Simulation summary

## Y3Sc2Al3O12 garnet, point defect Sc_Y^×, pure-element reservoirs, 80-atom supercell
r2SCAN+D3(BJ) results
ΔE_f: 1.05 eV

## tetragonal PtTe [P42/mmc, No. 131]
DFT (PBEsol) results
mean density of states in a window of roughly ±0.2 eV centred on E_F: 0.117 states/eV per atom